Computed values

r2SCAN+rVV10 predicts that a GaN(10-10) slab with 2.0 HBr per nm² adsorbed on its originally bare surface (surface area of 0.99 nm² per cell) (remark: from a provisional projection) has a mean H-N ICOHP for added H bonded to 1 N of -8.60 eV and a mean H-N bond order (ICOBI) for added H bonded to 1 N of 0.83.